Computed values

| Compound | Space group | Functional | Result |
|---|---|---|---|
| GaGeMoO6 | P4_2nm | r²SCAN+U | nearest neighbours (Ge–O) 1.89 Å; nearest neighbours (Mo–O) 1.94 Å; nearest neighbours (Ga–O) 1.96 Å |
| Mn2RhPd9 | P4/mmm | r2SCAN | states at the Fermi level 0.80 per eV per atom |
| MgScTiS4 | Imma | r2SCAN | plasma frequency 0.78 eV; rms Fermi velocity 1.41 ×10⁵ m/s; resistivity times mean free path 146 ×10⁻¹⁶ Ω m²; lowest plasma frequency 0.64 eV; highest plasma frequency 0.88 eV; resistivity times mean free path along best axis 111 ×10⁻¹⁶ Ω m² |
| ZnIn2SnF6 | R-3 | r2SCAN | mean Bader basin volume (Zn) 8.8 Å³; mean Bader basin volume (In) 24.6 Å³; mean Bader basin volume (Sn) 21.2 Å³; mean Bader basin volume (F) 13.5 Å³ |
| Cu2Se3O6 | P-1 | r²SCAN+rVV10 | elastic constant (C24) -2.8 GPa; elastic constant (C25) -5.0 GPa; elastic constant (C26) -0.6 GPa; elastic constant (C34) 10.5 GPa; elastic constant (C35) -4.8 GPa; elastic constant (C36) -3.1 GPa |
| Ba2CaPt7B2 | R-3m | r2SCAN | states at the Fermi level 0.17 per eV per atom |
| Na2SeS3 | P21/c | r2SCAN | field gradient Vzz (Se) -27.8 ×10²¹ V/m²; field gradient's asymmetry (Se) 0.05 |
| C15H12FN3O2 | P-1 | r²SCAN+rVV10 | nearest neighbours (H–N) 1.01 Å; nearest neighbours (C–H) 1.08 Å; nearest neighbours (C–N) 1.16 Å; nearest neighbours (C–O) 1.22 Å; nearest neighbours (C–F) 1.35 Å; nearest neighbours (C–C) 1.38 Å |
| LaCoGa2 | Cmcm | r2SCAN | interband ε2 (3 eV) 16; interband ε2 (5 eV) 8.7 |
| Gd3FeAlS7 | P6_3 | r2SCAN | magnetisation 0.33 T |
| Y8As3PTe3 | R-3m | r²SCAN+rVV10 | resistivity times mean free path along worst axis 50.7 ×10⁻¹⁶ Ω m² |
| Sc2NiCu | P4/mmm | r2SCAN | resistivity times mean free path along worst axis 8.38 ×10⁻¹⁶ Ω m² |
| Co3Pd3Pt2 | Cmmm | r2SCAN | volume 13.8 Å³ per atom |
| Zr2TaPd9 | P4/mmm | r2SCAN | plasma frequency 2.49 eV; rms Fermi velocity 2.47 ×10⁵ m/s; resistivity times mean free path 21.7 ×10⁻¹⁶ Ω m²; lowest plasma frequency 2.12 eV; highest plasma frequency 2.65 eV; resistivity times mean free path along best axis 19.4 ×10⁻¹⁶ Ω m² |
| Sc(NH3)Cl3 | P-1 | r²SCAN+rVV10 | mean Bader charge (Sc) 2.03 e; mean Bader charge (N) -1.24 e; mean Bader charge (H) 0.44 e; mean Bader charge (Cl) -0.70 e |
| ZrSe2Br2 | C2/m | r²SCAN+rVV10 shifted to the HSE06 gap | refractive index at long wavelengths 2.47; electronic permittivity 6.09; refractive index at 589 nm 2.71; birefringence at long wavelengths 0.209; birefringence at 589 nm 0.262; onset of direct absorption at 1 per μm 2.36 eV |
| (NH4)2VOF4·H2O | P21/c | r²SCAN+U+rVV10 shifted to the HSE06 gap | refractive index at 589 nm (at 40° from c) 1.46; refractive index at 589 nm (at 48° from a) 1.55; refractive index at 589 nm (along b) 1.55 |
| CaY5Te6 | C2/m | r²SCAN+rVV10 | formation energy -1.60 eV per atom |
| thallium gallium telluride | I4/mcm | r²SCAN+rVV10 shifted to the HSE06 gap | calculated onset above band gap 0.46 eV; onset of direct absorption at 10 per μm 2.14 eV; direct absorption at 589 nm 9.7 per μm; efficiency of an ideal solar cell 0.5 μm thick by direct absorption 18.9 % |
| CaAgAl6 | P4/mmm | r2SCAN | reflectance (450 nm) 67 %; reflectance (550 nm) 63 %; reflectance (633 nm) 59 %; reflectance (650 nm) 58 % |
| Li2Au | Pnma | r2SCAN | states at Fermi level with spin-orbit coupling 0.29 per eV per atom |
| Sc2Ni6Si | C2/m | r2SCAN | states at the Fermi level per eV per atom of its element (Sc 3d) 0.31; states at the Fermi level per eV per atom of its element (Ni 3d) 0.42; states at the Fermi level per eV per atom of its element (Si 3p) 0.28 |
| MgCdIn2Cl6 | P4mm | r²SCAN+rVV10 | field gradient Vzz (In) 0.45 ×10²¹ V/m²; field gradient's asymmetry (In) 0.68; quadrupole coupling size (In) 8.32 MHz; highest NQR line (In) 1.33 MHz |
| K4CdPu3O12 | Im-3m | r²SCAN+U | site moments (Pu) 1.99 μB |
| Pt5ZnGe | P4/mmm | r2SCAN | electrons per atom (filled shells, Pt 5d) 9.1; band centre from the Fermi level (filled shells, Pt 5d) -3.09 eV; electrons per atom (filled shells, Zn 3d) 10; band centre from the Fermi level (filled shells, Zn 3d) -6.95 eV; electrons per atom (filled shells, Ge 4s) 1.4; band centre from the Fermi level (filled shells, Ge 4s) -9.70 eV |
| HfIr4Zn2Ga | P4/mmm | r2SCAN | interband ε2 (3 eV) 16; interband ε2 (5 eV) 10 |
| Rb4Pr3BiS8 | R-3m | r²SCAN+rVV10 shifted to the HSE06 gap | refractive index at 589 nm (across c) 2.46; refractive index at 589 nm (along c) 2.28 |
| Sc4C2SbSe | P-6m2 | r2SCAN | states at the Fermi level per eV per atom of its element (Sc 3d) 0.25; states at the Fermi level per eV per atom of its element (C 2p) 0.010; states at the Fermi level per eV per atom of its element (Sb 5s) 0.012; states at the Fermi level per eV per atom of its element (Sb 5p) 0.32; states at the Fermi level per eV per atom of its element (Se 4p) 0.009 |
| AgTeSe | P1 | r²SCAN+rVV10 | energy above hull 110 meV/atom; cohesive energy 2.75 eV/atom; density 5.82 g/cm³; formation energy with spin-orbit coupling 0.042 eV/atom |
| Ba2Zn4GaSn3 | P-4m2 | r2SCAN | mean Bader basin volume (Ba) 27.2 Å³; mean Bader basin volume (Zn) 19.4 Å³; mean Bader basin volume (Ga) 23.9 Å³; mean Bader basin volume (Sn) 30.2 Å³ |
| KCaBO3 | P6_3/mmc | r2SCAN | distance to the next valence band 0.00 eV |
| CdBeTe2 | Pmc2_1 | r²SCAN+rVV10 shifted to the HSE06 gap | refractive index at long wavelengths 2.66; electronic permittivity 7.10; refractive index at 589 nm 2.90; birefringence at long wavelengths 0.072; birefringence at 589 nm 0.081; onset of direct absorption at 1 per μm 2.75 eV |